Simulation summary

Formula & Symmetry & Theory & Hole effective mass (harmonic mean over directions) [mₑ] \\
\hline
GaBP$_2$ & R3m & PBEsol+SOC & 0.260 \\